DFT results

GaRu$_{2}$Ta in Fm$\bar{3}$m, no. 225 (with the lattice vectors of TaNi$_{2}$Ga) was studied in PBEsol, where its calculated E$_{gap}$ equals 0.00 eV.